First-principles data

formula	case	functional	remark	energy of the substitutional Ag above the most stable state of Ag there [eV]	energy of the pair of substitutional Ag and a vacancy on Cu sites above the most stable state of Ag there [eV]
Ag diffusion along the coincidence interface of Cu(111) with Ta-terminated trigonal Ta2N(0001)	matched at 13:9 surface cells, rotated by 13.9°, Ta2N strained by -1.2% and -1.2%	PBEsol	the same calculation in r2SCAN missed its lab check; an idealized interface	0.00	0.30